According to r2SCAN meta-GGA, AsB₂Nb₅ in I4/mcm, #140 has a nearest neighbours (B–B) of 2.04 Å, a nearest neighbours (Nb–B) of 2.41 Å and a nearest neighbours (Nb–As) of 2.68 Å. At the r2SCAN meta-GGA level, Ag₆Ba₁₂Sr in Im3̄, #204 shows a nearest neighbours (Ag–Ag) of 2.84 Å, a nearest neighbours (Ba–Ag) of 3.35 Å and a nearest neighbours (Ba–Sr) of 4.46 Å. At the r2SCAN+rVV10 level, C₁₁H₁₃CrNO₅S in P1̄, #2 shows a nearest neighbours (Cr–C) of 1.81 Å. According to r2SCAN meta-GGA, As₃Zr₄ in I4̄3d, #220 has a nearest neighbours (Zr–As) of 2.71 Å. At the r2SCAN meta-GGA level, MgIr4B4 in P42/nmc shows a nearest neighbours (B–B) of 1.90 Å, a nearest neighbours (Ir–B) of 2.18 Å and a nearest neighbours (Mg–Ir) of 2.80 Å. According to r2SCAN meta-GGA, Sr2Pd3As5 in Ibam has a nearest neighbours (Pd–As) of 2.54 Å and a nearest neighbours (Sr–As) of 3.09 Å. According to r2SCAN meta-GGA, Ga₂In₈Sn in C2/m, #12 has a nearest neighbours (In–Ga) of 2.88 Å and a nearest neighbours (In–Sn) of 3.23 Å. According to r2SCAN+rVV10, CuNi₂Se₃ in P2₁/m, #11 has a nearest neighbours (Ni–Se) of 2.27 Å and a nearest neighbours (Cu–Se) of 2.36 Å. At the r2SCAN meta-GGA level, BMg₂ in R3̄m, #166 shows a nearest neighbours (B–B) of 1.82 Å, a nearest neighbours (Mg–B) of 2.44 Å and a nearest neighbours (Mg–Mg) of 3.15 Å. According to r2SCAN meta-GGA, La₂Pt₄RhSn₃ in P4̄m2, #115 has a nearest neighbours (Pt–Sn) of 2.62 Å, a nearest neighbours (Rh–Pt) of 2.82 Å and a nearest neighbours (La–Pt) of 3.08 Å. According to r2SCAN+rVV10, La₃Sb₅Sc in P6₃/mcm, #193 has a nearest neighbours (Sc–Sb) of 2.94 Å, a nearest neighbours (Sb–Sb) of 3.20 Å and a nearest neighbours (La–Sb) of 3.24 Å. At the r2SCAN meta-GGA level, LaMgZn4 in P6/mmm shows a nearest neighbours (Zn–Zn) of 2.51 Å, a nearest neighbours (Mg–Zn) of 2.90 Å and a nearest neighbours (La–Zn) of 3.32 Å. At the r2SCAN meta-GGA level, Ca₈GaPt₂ in C2/m, #12 shows a nearest neighbours (Ca–Pt) of 2.97 Å and a nearest neighbours (Ca–Ga) of 3.18 Å. According to r2SCAN meta-GGA, Sr5Pt4 in Pnma has a nearest neighbours (Pt–Pt) of 2.69 Å and a nearest neighbours (Sr–Pt) of 3.02 Å. At the r2SCAN+rVV10 level, Br₃Cs₂K in P3̄m1, #164 shows a nearest neighbours (K–Br) of 3.33 Å and a nearest neighbours (Cs–Br) of 3.58 Å. According to r2SCAN meta-GGA, MoPdZr₆ in I4/mmm, #139 has a nearest neighbours (Zr–Mo) of 2.87 Å, a nearest neighbours (Zr–Pd) of 2.87 Å and a nearest neighbours (Zr–Zr) of 3.08 Å.